Crystal & Case & Functional & Result \\
\hline
ligand-exchange pathway from Ti(CH3)Cl3 + Zn(C2H5)2 to Ti(C2H5)Cl3 + Zn(C2H5)(CH3) in the gas phase & - & ωB97X-D3(BJ) & distance between the Ti and C atoms of the reacting bond in the first reactant 2.01 Å; Mayer bond order of the reacting Ti-C bond in the first reactant 1.20; Hirshfeld charge of Ti in the first reactant 0.45 e; separation between the Zn and C atoms of the second reactant's reacting bond 1.96 Å; BO_Mayer(Zn–C) of the reacting bond in reactant 2 0.97; Hirshfeld charge of the zinc atom in the second reactant 0.48 e \\
the transition state of the gas-phase protolysis Ti(CH3)Cl3 + HN(CH3)2 → Ti(N(CH3)2)Cl3 + CH4 & singlet path & ωB97X-D3(BJ) & distance between the Ti and C atoms of the bond being broken 2.35 Å; MBO(Ti–C) for the breaking bond 0.64; distance between the H and N atoms of the bond being broken 1.29 Å; MBO(H–N) for the breaking bond 0.36; interatomic distance R(Ti-N) of the incipient bond 1.99 Å; forming-bond Ti-N Mayer BO 0.72 \\